Computed values

## (001) orthorhombic YPt$_3$Cu$_6$Au$_3$ surface (Imm2)
RPBE results
RPBE adsorption energy of O: 0.56 eV
adsorption energy of CO calculated with the RPBE functional: -1.36 eV
relative adsorption energy E$_{ad}$(O) − E$_{ad}$(CO) at the RPBE level: 1.91 eV

## (02$\bar{2}$1) trigonal Pt$_2$Ga$_3$ surface (P$\bar{3}$m1)
r²SCAN results
workfunction: 4.4 eV

## Rh3Pt4As10P4 (P21/c)
r²SCAN results
net magnetization: 0.0 Bohr magnetons per atom

## orthorhombic OsSbP (Pmn2$_1$)
HSE06 results
calculated lowest direct bandgap: 1.63 eV
calculated SOC-corrected band gap: 0.86 eV

## (10$\bar{1}$3) hexagonal YCoSi$_2$ surface (P6$_3$/mmc), without spin polarization
r²SCAN results
workfunction: 4.0 eV

## α-Bi2O3 (P21/c)
HSE06 results
calculated lowest direct bandgap: 3.58 eV
lab value: Bi2O3 (β, tetragonal, P-421c): band gap 2.58 eV

## Pt3Sn (P63/mmc), (10-11) surface
r²SCAN results
surface formation energy: 1.4 J m-2

## orthorhombic BaHgSe$_2$ (Pmc2$_1$)
r²SCAN+rVV10 results
K$_0$: 37 GPa

## Sr40YCu15O64 (I-4m2)
r²SCAN+U results
mass density: 5.39 g cm⁻³
energy above the convex hull of competing phases: 59 meV/atom

## triclinic Co$_{16}$Si$_7$BP$_8$ (P1), slab: large
r²SCAN results
remark: −1.35 eV on another face
ΔE_H$_2$O* (r2SCAN): -0.88 eV

## tetragonal HfZrPd (P4/nmm)
GGA-PBEsol results
net magnetization: 0.0 Bohr magnetons per atom

## tetragonal AgAlSiTe$_4$ (I$\bar{4}$)
a fit to the RPA's screening (on r²SCAN's bands) results
range-separation parameter of the model dielectric function: 1.17 Å⁻¹